First-principles data

Sb_Pb (5-fold site) in monoclinic Cs3NaPb4 (space group P2_1/m) (1 of 16 replaced) was studied in DFT-r2SCAN, where its lattice constant a equals 7.409 Å, its cell length b equals 11.03 Å, its length of lattice vector c equals 9.528 Å, its doped-site bond distance d_avg, averaged over the 5 nearest neighbours equals 3.328 Å and its volume change per atom equals -1.123 %. Within DFT-r2SCAN, Nb substituting for W (next to 6 Mo and 2 W) in W5Mo7 (space group C2/m) (1 in 15) is found to have a lattice constant a of 13.39 Å, a cell length b of 3.159 Å, a length of lattice vector c of 8.954 Å, a doped-site bond distance d_avg, averaged over the 8 nearest neighbours of 2.754 Å and a volume change per atom of 0.285 %. Within DFT-r2SCAN, Sn substituting for Ta in a sheet of PtTa2Se6 (1 in 6) is found to have a lattice constant a of 3.448 Å, a cell length b of 19.19 Å, a thickness t measured between outermost atomic centres of 4.042 Å, a doped-site bond distance d_avg, averaged over the 7 nearest neighbours of 2.792 Å and a change in the in-plane area per atom of 1.869 %. Fe_Ir in rhombohedral F6IrZn (space group R-3) (1 of 4 replaced) was studied in DFT-r2SCAN, where its lattice constant a equals 5.018 Å, its length of lattice vector c equals 13.77 Å, its doped-site bond distance d_avg, averaged over the 6 nearest neighbours equals 1.947 Å and its volume change per atom equals 0.650 %. Ag_Ni in rhombohedral BaGeNi2 (space group R-3m) (1 of 16 replaced) was studied in DFT-r2SCAN, where its lattice constant a equals 4.153 Å, its length of lattice vector c equals 16.71 Å, its doped-site bond distance d_avg, averaged over the 6 nearest neighbours equals 2.603 Å and its volume change per atom equals 1.694 %. Ga_Hg (next to 4 Te) in triclinic Hg2Se2Te5Zn5 (space group P1) (1 of 4 replaced) was studied in DFT-r2SCAN, where its lattice constant a equals 4.311 Å, its cell length b equals 7.500 Å, its length of lattice vector c equals 12.92 Å, its doped-site bond distance d_avg, averaged over the 4 nearest neighbours equals 2.715 Å and its volume change per atom equals -0.153 %. D022 NbPd3 was studied in DFT-r2SCAN, where its lattice constant a equals 3.901 Å and its length of lattice vector c equals 8.025 Å. In experiments on it, a = 3.895, c = 7.913 Å (D022). Within DFT-r2SCAN, Zn_In (site 3 of 3) in tetragonal As2GaIn3P2 (space group P-4m2) (1 of 12 replaced) is found to have a lattice constant a of 4.124 Å, a length of lattice vector c of 23.70 Å, a doped-site bond distance d_avg, averaged over the 4 nearest neighbours of 2.424 Å and a volume change per atom of -1.642 %. Within DFT-r2SCAN, trigonal AlIn5P4Sb2 (space group P3m1) is found to have a lattice constant a of 4.271 Å and a length of lattice vector c of 21.08 Å. Se_C in cubic Al2CNb3 (space group P4_132) (1 of 4 replaced) was studied in DFT-r2SCAN, where its lattice constant a equals 7.221 Å, its doped-site bond distance d_avg, averaged over the 6 nearest neighbours equals 2.484 Å and its volume change per atom equals 5.426 %. hexagonal C2N2NbZr3 (space group P-6m2) was studied in DFT-r2SCAN, where its lattice constant a equals 3.193 Å and its length of lattice vector c equals 10.94 Å. tetragonal CoCrV2 (space group P4/mmm) was studied in DFT-r2SCAN (remark: doubtful), where its lattice constant a equals 2.909 Å, its length of lattice vector c equals 5.719 Å, its density equals 7.304 g/cm3, its average nearest-neighbour interatomic distance equals 2.500 Å and its mean interatomic distance between vanadium and its 14 nearest neighbouring atoms equals 2.671 Å.